With r²SCAN, we obtain for tetragonal ZnGeTeO6(211) surface in P42nm, tetragonal (remark: may be polar) a specific surface energy of 1.35 J m⁻².

With r²SCAN, we obtain for orthorhombic FeIrO4 in Cmmm, orthorhombic a volume per atom of 10.5 Å³ per atom.

Calculations on a neutral lead vacancy (V_{Pb}) in tetragonal Pb2HfTiO6 in I4mm, tetragonal with r²SCAN yield a net magnetic moment of the vacancy supercell relative to the pristine supercell of 0.00 μB.

With the study of a defect (r2SCAN+rVV10, against HSE06's band edges), we obtain for interstitial C in alpha-As2Te3 in C2/m an E_form (mid-gap Fermi level, growth conditions favoring the defect) of 3.64 eV and an interstitial formation energy at mid-gap (elemental reference) of 3.64 eV.

With r²SCAN, we obtain for a neutral platinum vacancy (V_{Pt}) in orthorhombic TbPt2Al in Pnma, orthorhombic (remark: 4f moments left out) a net magnetic moment of the vacancy supercell relative to the pristine supercell of 0.00 μB.

With r2SCANh, we obtain for monoclinic Zn4HfTi5O16 in Cm, monoclinic an enthalpy of formation of -2.84 eV per atom.

Calculations on tetragonal La4Zn2O(105) surface in I4/mmm, tetragonal with r2SCAN+rVV10 yield a specific surface energy of 1.03 J m⁻².

Calculations on monoclinic LiLa(CN2)2 in P21/m, monoclinic with r²SCAN yield a net magnetization of 0.00 μB per atom.

With r2SCAN+rVV10, we obtain for hexagonal YScIn in P63/mmc, hexagonal a mass density of 5.39 g/cm³, an E_hull (compound itself excluded from the hull) of 30 meV/atom, an atomization energy per atom of 4.21 eV per atom and a DOS(EF) of 0.70 per eV per atom.

With r²SCAN, we obtain for trigonal Pd2CdIn2 in P-3m1, trigonal a mass density of 9.28 g/cm³, an E_hull (compound itself excluded from the hull) of 3 meV/atom, an atomization energy per atom of 3.31 eV per atom and a DOS(EF) of 0.36 per eV per atom.

With r²SCAN, we obtain for tetragonal Zr4CuGe(211) surface in P4/mcc, tetragonal a specific surface energy of 1.77 J m⁻².

Calculations on tetragonal Zn4BeS5 in I-4m2, tetragonal with r²SCAN yield a volume per atom of 18.5 Å³ per atom.

With r²SCAN, we obtain for Nb at infinite dilution in hexagonal Ta5N6 in P63/mcm, hexagonal an enthalpy of solution of Nb of -1.77 eV, an E_sol(Nb) at the solubility limit of -0.08 eV and a Nb solute misfit volume ΔV of 0.2 Å³.

With r²SCAN, we obtain for orthorhombic Mn3Os13(211) surface in Amm2, orthorhombic a specific surface energy of 3.12 J m⁻².

Calculations on the (211) surface of L12 TaRh3 in Pm-3m with PBEsol yield a specific surface energy of 3.12 J m⁻².

With RPBE, we obtain for tetragonal Sr2Pt4Si2As(114) surface in I-4m2, tetragonal a RPBE adsorption energy of H of -0.22 eV, a CO adsorption energy using the revised PBE functional of Hammer, Hansen and Nørskov of -1.018 eV and a ΔE_H* − ΔE_CO* from RPBE of 0.80 eV.

With HSE06, we obtain for rhombohedral CdAlSbTe in R3m, rhombohedral a calculated smallest direct band-gap energy Eg,dir of 1.78 eV and a calculated band gap with SOC of 1.52 eV.

Calculations on orthorhombic SrSc2S4 in Pnma, orthorhombic with evGW0 yield a calculated band gap Eg of 3.17 eV.

Calculations on HfZrO4 in P21/c with HSE06 yield an enthalpy of formation of -3.58 eV per atom.

Calculations on rhombohedral Sr3Ga2O6 in R-3c, rhombohedral with r2SCAN+U, scaled to measurement yield a Mn²⁺ emission energy (r2SCAN+U) of 2.17 eV.

With G0W0 from r2SCAN, we obtain for orthorhombic Ta3Sb5O15 in Pnc2, orthorhombic a calculated electronic energy gap Eg in the G0W0 approximation of 3.62 eV.

Calculations on rhombohedral tin sesquioxide in R-3, rhombohedral with r²SCAN yield a high-frequency dielectric constant ε∞ (r2SCAN) of 4.37.

With r²SCAN, we obtain for TlF3 in Pnma a high-frequency dielectric constant ε∞ (r2SCAN) of 3.46.

With r2SCAN, calibrated, we obtain for Ru63Sn in Fmm2 (element: Sn) a ¹¹⁹Sn isomer shift of 1.23 mm/s.